DFT results

gaseous Co2(CO)8⁻, doublet, anion of: dicobalt octacarbonyl; ωB97X-D3(BJ); interatomic distance d(Co-Co) 3.046 Å; shortest Co–C distance 1.782 Å
Cu (Fm-3m), adsorbed B* on the (100) facet, unreconstructed, with the step along [011], on the vicinal (9 -1 1) surface with terraces 11.4 Å wide, one B per 7.6 Å of step; RPBE on rescaled PBEsol geometries (remark: the same calculation in r2SCAN+rVV10 missed its lab check; the binding is too near zero to tell its sign); terrace-to-step segregation energy (lowest-energy site on each, positive for enrichment at steps) -0.02 eV; ΔE_step per unit step length (B, terrace → step) 3 meV/Å; log₁₀(θ_step/θ_terrace) for the most favorable step and terrace sites in the dilute Boltzmann limit at 25 °C -0.4; log₁₀(θ_step/θ_terrace) for the most favorable step and terrace sites in the dilute Boltzmann limit at 200 °C -0.3; log₁₀(θ_step/θ_terrace) for the most favorable step and terrace sites in the dilute Boltzmann limit at 400 °C -0.2